Calculated properties

crystal  symmetry  case  theory  remark  result  experiment
Sc$_{4}$AlInN$_{6}$  Cmmm  -  PET-MAD-S 1.6+D3(BJ) (machine-learned potential)  -  cell volume per atom 11.0 Å^3/atom  -
Mg$_{2}$CdZn$_{3}$Se$_{6}$  P3m1  point defect $\mathrm{V_{Zn}}^{0}$ (site 1 of 3), simulation box of 36 atoms  DFT-PBEsol  doubtful: the moment doesn't fit the electron count, so bands are partly filled on this k-mesh  total magnetization of the cell 0.849 μ_B; maximum atom-resolved spin moment 0.099 μ_B  -
NbWS$_{2}$Se$_{2}$  Pm  -  PBE+D3(BJ)  -  mean interlayer distance 6.064 angstrom  -
α-AlF$_{3}$  R$\bar{3}$c  -  r²SCAN+rVV10  -  computed widest band gap in the vicinity of the Fermi level 8.716 eV; computed HOMO-LUMO gap 8.716 eV  band gap 11.0 eV (approximate value)